Simulation summary

[optB88-vdW//rev-vdW-DF2] reaction Ru(Me-amd)2(CO)2* → Ru(Me-amd)2(CO)* + CO* on Ru(10-15) precovered with 1.8 Me-amd per nm², 1.69 nm² cell, Me-amd: N,N'-dimethylacetamidinate (remark: the same calculation in rev-vdW-DF2 missed its lab check on clean surfaces' barriers; any barrier to entering the layer is left out): apparent activation energy relative to the gas-phase reactant = -3.50 eV
[RPBE//rev-vdW-DF2] the reaction (CH3)2NNH2* → CH3N(CH2)NH2* + H* on Mo(110) precovered with 10.7 F per nm², 1.12 nm² cell (remark: the layer has a lower arrangement that the search missed; the barrier may be too high, as the path starts above the reactants' lowest state; the layer rearranges into a higher form than its reference, and a lower one may exist; any barrier to entering the layer is left out): apparent activation energy relative to the gas-phase reactant = 0.12 eV
[RPBE//rev-vdW-DF2] reaction SiH3N(CH3)2* → N(CH3)2* + SiH3* on Si-terminated tetragonal MoSi2(112) precovered with 19.4 Mo per nm², cell cross-section 1.24 nm^2 (remark: the barrier may be too high, as the path starts above the reactants' lowest state; the surface itself rearranges; the layer rearranges into a higher form than its reference, and a lower one may exist): apparent activation energy relative to the gas-phase reactant = -1.13 eV
[r2SCAN+rVV10//rev-vdW-DF2] HCOOH* → CHOH* + O* on acac-precovered Rh(111) (1.3 acac/nm²), 1.57 nm² cell, acac: acetylacetonate (remark: the same calculation in rev-vdW-DF2 missed its lab check on clean surfaces' barriers; the barrier may be too high, as the path starts above the reactants' lowest state; any barrier to entering the layer is left out; the slab's lower magnetic state isn't used): apparent activation energy relative to the gas-phase reactant = 0.01 eV